crystal & symmetry & case & functional & remark & result \\
\hline
Sr$_2$LuBiO$_6$ & C2/m & biaxially strained by -0.8% in the (010) plane & DFT (PBEsol) & - & E$_{strained}$ − E$_{unstrained}$ 1.776 meV per atom; mean in-plane stress (negative in compression) -2.246 GPa \\
PbZnTe$_2$ & R3m & biaxially strained by +2% in the (0001) plane & DFT-LDA & - & E$_{strained}$ − E$_{unstrained}$ 3.711 meV per atom; mean in-plane stress (negative in compression) 0.770 GPa \\
HfVO4 & I41md & +1.5% uniaxial strain along [100] & MACE-MPA-0 (machine-learned potential) & doubtful: the cells may differ in a second way, such as a distortion that only some of them made, so their differences needn't come from the stated change & E$_{strained}$ − E$_{unstrained}$ 2.967 meV per atom; uniaxial stress σ (positive in tension) 2.674 GPa \\
L12 Pt3In & Pm-3m & -0.8% uniaxial strain along [110] & PET-OMAD-S (machine-learned potential) & - & E$_{strained}$ − E$_{unstrained}$ 0.597 meV per atom; uniaxial stress σ (positive in tension) -1.517 GPa \\
chalcopyrite copper aluminium diselenide & I-42d & under uniaxial strain of -0.5% in the [001] direction & SevenNet-l3i5 (machine-learned potential) & - & E$_{strained}$ − E$_{unstrained}$ 0.077 meV per atom; uniaxial stress σ (positive in tension) -0.223 GPa \\
Hg$_3$SeTe$_2$ & I-4m2 & +2.4% shear, axes [100] and [001] & Stillinger-Weber (force field) & - & E$_{strained}$ − E$_{unstrained}$ 1.081 meV per atom; shear stress τ 0.450 GPa \\
FeCoSi & P3m1 & +2% biaxial strain in the (11-20) plane & DFT (PBEsol) & doubtful & E$_{strained}$ − E$_{unstrained}$ 10.06 meV per atom \\
Cd$_5$S$_3$Te$_2$ & Imm2 & biaxially strained by +0.75% in the (010) plane & PET-OMat-S (machine-learned potential) & - & E$_{strained}$ − E$_{unstrained}$ 0.820 meV per atom; mean in-plane stress (negative in compression) 0.575 GPa \\
TiNb$_2$ & Cmcm & biaxially strained by +1% in the (100) plane & SevenNet-l3i5 (machine-learned potential) & - & E$_{strained}$ − E$_{unstrained}$ 1.181 meV per atom; mean in-plane stress (negative in compression) 1.046 GPa \\
Ba$_2$PbTe$_3$ & P-3m1 & biaxially strained by +2% in the (0001) plane & PET-MAD-S 1.6 (machine-learned potential) & - & E$_{strained}$ − E$_{unstrained}$ 4.653 meV per atom; mean in-plane stress (negative in compression) 0.904 GPa \\
HgGa$_4$As$_4$S & R3m & biaxially strained by +1.2% in the (10-10) plane & DFT (PBEsol) & - & E$_{strained}$ − E$_{unstrained}$ 2.621 meV per atom; mean in-plane stress (negative in compression) 1.580 GPa \\
Sc$_9$Al$_3$N$_2$ & P-3m1 & biaxially strained by +3% in the (0001) plane & MACE-MPA-0 (machine-learned potential) & - & E$_{strained}$ − E$_{unstrained}$ 19.86 meV per atom; mean in-plane stress (negative in compression) 5.369 GPa \\